First-principles data

[r²SCAN+U with 0 eV on W] ferberite (FeWO4) (P2/c), element: O, u: W 0: surface oxygen vacancy formation energy = 5.30 eV